Simulation summary

crystal, symmetry, method, ρ(300 K) [micro-ohm cm]
monoclinic Ni₃Fe, C2/m, PBEsol, 2
Ta4WMo, P4/mmm, r2SCAN, 13
Ba4CaMg3, Pmmm, r2SCAN, 80
orthorhombic ZnCu₂Sr₂, Immm, r2SCAN, 27
tetragonal ZnRh₅Sc₂B₂, P4/mbm, r2SCAN, 36
hexagonal SnPtEr, P6̄2m, r2SCAN, 30
hexagonal SnAgY, P6₃mc, PBEsol+SOC, 28
orthorhombic InAuNb₄, Cmmm, PBEsol+SOC, 23